First-principles data

Compound & Case & Functional & Remark & Removal energy (at the easiest site found, with any ligands taken from the surface) [eV] \\
\hline
clean p(2×2)-reconstructed Si(100) surface with asymmetric (buckled) dimers after uptake of 1.7 H atoms/nm² & removal of one surface atom as SiH(g), 1.18 nm² supercell & HSE06//r2SCAN+rVV10 & not checked against measurements; an upper bound & 6.73 \\